| Crystal | Space group | Theory | net magnetic moment μ [μB/atom] |
|---|---|---|---|
| Cr7C3 | Pnma | vdW-DF2 | 0.0 |